Simulation summary

Compound, Space group, Functional, Result
Re3Rb2N6H, P6_3/mcm, r2SCAN+rVV10, density 8.86 g/cm³; cohesive energy 4.81 eV/atom; states at Fermi level 0.057 per eV per atom
Cu4Pt6Ir5, P3m1, r²SCAN, density 18.82 g/cm³; energy above competing phases 23 meV/atom; cohesive energy 5.75 eV/atom; states at Fermi level 0.75 per eV per atom
Ag7V8O24, Pm, r²SCAN, density 5.22 g/cm³; energy above competing phases 21 meV/atom; cohesive energy 5.09 eV/atom; states at Fermi level 0.14 per eV per atom
MgBaSbF, P4/nmm, r2SCAN+rVV10, density 4.90 g/cm³; energy above competing phases -34 meV/atom; cohesive energy 4.15 eV/atom
TiCd14Se16, P-42m, r2SCAN+rVV10, density 5.45 g/cm³; energy above competing phases 31 meV/atom; cohesive energy 2.90 eV/atom
MgTi4C2N3, R-3m, r²SCAN, density 4.75 g/cm³; energy above competing phases 23 meV/atom; cohesive energy 6.42 eV/atom; states at Fermi level 0.19 per eV per atom
BiRu4Zr3, Im-3m, r2SCAN+rVV10, density 10.68 g/cm³; energy above competing phases 98 meV/atom; cohesive energy 6.35 eV/atom; states at Fermi level 0.65 per eV per atom
Bi2Ra2O7, Imma, r2SCAN+rVV10, density 8.76 g/cm³; energy above competing phases 27 meV/atom; cohesive energy 4.40 eV/atom